trigonal WSeTe in No. 156, point defect Te_Se⁰ (site 3 of 4), 36-atom cell, from the pure elements by rev-vdW-DF2 => defect formation enthalpy ΔHf 0.70 eV
rhombohedral Ti₈C₅ in No. 166, point defect Hᵢ⁰, 26-atom cell, from the pure elements by SevenNet-l3i5 (machine-learned potential) => defect formation enthalpy ΔHf -0.80 eV
Mo3Al8 in C2/m, neutral Al vacancy (site 1 of 4), 33-atom cell, Al-rich by DFT-r2SCAN => defect formation enthalpy ΔHf 2.64 eV
hexagonal molybdenum mononitride (MoN) in No. 194, point defect V_Mo⁰ (site 1 of 2), 32-atom cell, Mo-rich by DFT-r2SCAN => defect formation enthalpy ΔHf 1.21 eV
hexagonal WTaS₄ in No. 187, point defect Fᵢ⁰, 24-atom cell, from the pure elements by PBE+D3(BJ) => defect formation enthalpy ΔHf -0.31 eV
LiCuZr4S8 in I-4m2, neutral Cu-on-S antisite (next to 1 Li and 3 Zr), 28-atom cell, from the pure elements by DFT-r2SCAN (remark: doubtful: it includes the strain energy of another functional's geometry) => defect formation enthalpy ΔHf 4.61 eV
tetragonal nickel(II) sulfide (NiS) in No. 131, point defect V_Ni⁰, 32-atom cell, S-rich by DFT-PBEsol => defect formation enthalpy ΔHf 0.89 eV
trigonal Mg₃SSeTe in No. 156, point defect V_Mg⁰ (next to 1 Se and 3 Te), 54-atom cell, from the pure elements by WC (remark: doubtful: it includes the strain energy of another functional's geometry) => defect formation enthalpy ΔHf 3.26 eV
β-lithium arsenate, point defect V_O⁰ (site 3 of 3), 32-atom cell, from the pure elements by MACE-MPA-0+D3(BJ) (machine-learned potential) => defect formation enthalpy ΔHf 3.58 eV
rhombohedral alumina (Al₂O₃) in No. 148, point defect V_Al⁰ (site 3 of 3), 40-atom cell, O-rich by MACE-MPA-0 (machine-learned potential) => defect formation enthalpy ΔHf 3.28 eV
bismuth telluride (Bi₂Te₃), point defect V_Bi⁰ in a sheet, 35-atom cell, Bi-rich by DFT-PBE (remark: doubtful: it includes the strain energy of another functional's geometry) => defect formation enthalpy ΔHf 2.75 eV
orthorhombic ordered Ge₀.₁₂₅Si₀.₈₇₅ in No. 38, point defect Liᵢ⁰, 32-atom cell, Si-rich by DFT-PBEsol => defect formation enthalpy ΔHf 0.10 eV
monoclinic SnMnO₄ in No. 10, point defect V_O⁰ (3-fold site), 24-atom cell, from the pure elements by BLYP (remark: doubtful: it includes the strain energy of another functional's geometry) => defect formation enthalpy ΔHf 2.59 eV
MnAl2O4 spinel in Fd-3m, neutral Al-on-Mn antisite, 28-atom cell, from the pure elements by DFT-r2SCAN => defect formation enthalpy ΔHf 0.49 eV
KCu3S2 in C2/m, neutral S-on-Cu antisite (10-fold site), 36-atom cell, from the pure elements by DFT-PBEsol => defect formation enthalpy ΔHf 1.17 eV
InAlO3 in R3c, neutral O vacancy, 40-atom cell, from the pure elements by DFT-PBEsol => defect formation enthalpy ΔHf 4.84 eV